ScAlN2 (R3m), (11-20) surface, 8.2 Å film / r²SCAN / average distance from each atom to its closest neighbor: 1.910 Å / vertical distance between the film's topmost and bottommost nuclei: 6.790 Å / minimum atomic pair distance r_min: 1.811 Å
cubic Pd(110) slab (#225), thickness t = 4.1 Å / PBEsol / average distance from each atom to its closest neighbor: 2.641 Å / vertical distance between the film's topmost and bottommost nuclei: 2.607 Å / minimum atomic pair distance r_min: 2.607 Å
monoclinic As2Te3 (#12), freestanding sheet, 1L / PBE+D3(BJ) / average distance from each atom to its closest neighbor: 2.733 Å / vertical distance between the top and bottom atoms: 6.116 Å / a-axis lattice constant: 4.001 Å / lattice parameter b: 9.893 Å
zinc-blende HgTe(110) slab, thickness t = 11.5 Å / PBEsol / average distance from each atom to its closest neighbor: 2.777 Å / vertical distance between the film's topmost and bottommost nuclei: 9.629 Å / minimum atomic pair distance r_min: 2.754 Å
AuAg (Pmmn), (010) surface, 10.1 Å film / PBEsol / average distance from each atom to its closest neighbor: 2.840 Å / vertical distance between the film's topmost and bottommost nuclei: 8.083 Å / minimum atomic pair distance r_min: 2.830 Å
rhombohedral Pb4SnSe5(11-20) slab (#166), thickness t = 4.4 Å / PBE / average distance from each atom to its closest neighbor: 2.832 Å / vertical distance between the film's topmost and bottommost nuclei: 1.975 Å / minimum atomic pair distance r_min: 2.762 Å
Na3PS4, film with its surfaces parallel to the (001) planes, ~14 Å thick, indexed on the ordered crystal's axes, outermost S replaced by Se / PBEsol / average distance from each atom to its closest neighbor: 2.366 Å / vertical distance between the top and bottom atoms: 13.20 Å / separation between a replacement atom and the closest atom in the rest of the thin film: 2.215 Å
Co2Pd, (110) film, about 7 Å thick ({100} on the underlying cubic axes), with Ir for the outermost Pd / PBEsol / average distance from each atom to its closest neighbor: 2.418 Å / vertical distance between the top and bottom atoms: 5.527 Å / separation between a replacement atom and the closest atom in the rest of the thin film: 2.575 Å
InTe (P63/mmc), sheet, 1 layer / r2SCAN+D3(BJ) / average distance from each atom to its closest neighbor: 2.815 Å / vertical distance between the top and bottom atoms: 5.549 Å / a-axis lattice constant: 4.311 Å
orthorhombic ordered Mg0.5Zn0.5O(010) slab (#65), thickness t = 11.7 Å / r²SCAN / average distance from each atom to its closest neighbor: 1.913 Å / vertical distance between the film's topmost and bottommost nuclei: 10.75 Å / minimum atomic pair distance r_min: 1.890 Å
AlGaO3 (R3c), (11-20) surface, 9.7 Å film / LDA / average distance from each atom to its closest neighbor: 1.843 Å / vertical distance between the film's topmost and bottommost nuclei: 9.227 Å / minimum atomic pair distance r_min: 1.744 Å
monoclinic WAs2(100) slab (#12), thickness t = 7.9 Å / PBEsol / average distance from each atom to its closest neighbor: 2.557 Å / vertical distance between the film's topmost and bottommost nuclei: 6.307 Å / minimum atomic pair distance r_min: 2.508 Å
monoclinic ordered Sn0.5Ge0.5O2(010) slab (#14), thickness t = 9.3 Å / PBEsol / average distance from each atom to its closest neighbor: 1.899 Å / vertical distance between the film's topmost and bottommost nuclei: 8.989 Å / minimum atomic pair distance r_min: 1.825 Å
rhombohedral InGaS3(11-20) slab (#161), thickness t = 6.4 Å / r²SCAN / average distance from each atom to its closest neighbor: 2.317 Å / vertical distance between the film's topmost and bottommost nuclei: 5.765 Å / minimum atomic pair distance r_min: 2.196 Å
vacancy-ordered double perovskite K2PtBr6(111) slab, thickness t = 5.8 Å / r²SCAN / average distance from each atom to its closest neighbor: 2.688 Å / vertical distance between the film's topmost and bottommost nuclei: 2.889 Å / minimum atomic pair distance r_min: 2.489 Å
orthorhombic Pd2Pt4Ge3(010) slab (#38), thickness t = 11.6 Å / LDA / average distance from each atom to its closest neighbor: 2.458 Å / vertical distance between the film's topmost and bottommost nuclei: 9.802 Å / minimum atomic pair distance r_min: 2.361 Å
trigonal CaGaGeH (#156) / PBEsol (remark: doubtful) / average distance from each atom to its closest neighbor: 2.078 Å
monoclinic ordered Zr0.5Ti0.5O2(100) slab (#12), thickness t = 12.1 Å / PBEsol / average distance from each atom to its closest neighbor: 1.913 Å / vertical distance between the film's topmost and bottommost nuclei: 10.58 Å / minimum atomic pair distance r_min: 1.801 Å
orthorhombic Pb3Se2Te(001) slab (#71), thickness t = 6.6 Å / r²SCAN / average distance from each atom to its closest neighbor: 3.084 Å / vertical distance between the film's topmost and bottommost nuclei: 4.377 Å / minimum atomic pair distance r_min: 3.048 Å
cristobalite-type GeO2(001) slab (#92), thickness t = 5.5 Å / PBE / average distance from each atom to its closest neighbor: 1.714 Å / vertical distance between the film's topmost and bottommost nuclei: 5.244 Å / minimum atomic pair distance r_min: 1.640 Å
orthorhombic FeCoB2(010) slab (#38), thickness t = 8.6 Å / PBE / average distance from each atom to its closest neighbor: 1.941 Å / vertical distance between the film's topmost and bottommost nuclei: 7.136 Å / minimum atomic pair distance r_min: 1.768 Å
orthorhombic TiO2(010) slab (#62), thickness t = 3.8 Å / PBE / average distance from each atom to its closest neighbor: 1.820 Å / vertical distance between the film's topmost and bottommost nuclei: 2.350 Å / minimum atomic pair distance r_min: 1.815 Å
rhombohedral ZrNb3C4(11-20) slab (#166), thickness t = 6.4 Å / PBE / average distance from each atom to its closest neighbor: 2.129 Å / vertical distance between the film's topmost and bottommost nuclei: 4.798 Å / minimum atomic pair distance r_min: 2.068 Å
rhombohedral ZnGeN2(10-10) slab (#166), thickness t = 5.2 Å / PBE / average distance from each atom to its closest neighbor: 1.935 Å / vertical distance between the film's topmost and bottommost nuclei: 6.992 Å / minimum atomic pair distance r_min: 1.888 Å
orthorhombic AgInSn(010) slab (#38), thickness t = 6.9 Å / PBEsol / average distance from each atom to its closest neighbor: 2.877 Å / vertical distance between the film's topmost and bottommost nuclei: 4.967 Å / minimum atomic pair distance r_min: 2.826 Å
orthorhombic PtNiSi2(010) slab (#26), thickness t = 17.6 Å / PBE / average distance from each atom to its closest neighbor: 2.337 Å / vertical distance between the film's topmost and bottommost nuclei: 16.27 Å / minimum atomic pair distance r_min: 2.286 Å
α-TeO2(001) slab, thickness t = 9.3 Å / PBEsol / average distance from each atom to its closest neighbor: 1.894 Å / vertical distance between the film's topmost and bottommost nuclei: 7.392 Å / minimum atomic pair distance r_min: 1.856 Å
orthorhombic GaB2As3(100) slab (#44), thickness t = 5.4 Å / r²SCAN / average distance from each atom to its closest neighbor: 2.119 Å / vertical distance between the film's topmost and bottommost nuclei: 4.237 Å / minimum atomic pair distance r_min: 2.035 Å
orthorhombic ordered PtGe0.5Si0.5(100) slab (#31), thickness t = 7.3 Å / PBEsol / average distance from each atom to its closest neighbor: 2.400 Å / vertical distance between the film's topmost and bottommost nuclei: 5.832 Å / minimum atomic pair distance r_min: 2.338 Å
Tc (Fm-3m), (001) surface, 9.7 Å film / PBE / average distance from each atom to its closest neighbor: 2.650 Å / vertical distance between the film's topmost and bottommost nuclei: 7.520 Å / minimum atomic pair distance r_min: 2.629 Å
orthorhombic Zr3CN2(001) slab (#71), thickness t = 4.9 Å / PBEsol / average distance from each atom to its closest neighbor: 2.230 Å / vertical distance between the film's topmost and bottommost nuclei: 3.099 Å / minimum atomic pair distance r_min: 2.215 Å
orthorhombic Zn3SO2(110) slab (#36), thickness t = 10.4 Å / PBE / average distance from each atom to its closest neighbor: 2.027 Å / vertical distance between the film's topmost and bottommost nuclei: 9.153 Å / minimum atomic pair distance r_min: 1.901 Å